First-principles data

zincblende zinc sulphide (F-43m), F$_{\mathrm{S}}$
functional: DD-RSH-CAM
nearest-neighbour F–Zn distance, charge state +1: 2.01 Å
Δr(F) from the lattice site, q = +1: 0.41 Å
nearest-neighbour F–Zn distance, charge state -1: 1.92 Å
Δr(F) from the lattice site, q = -1: 1.21 Å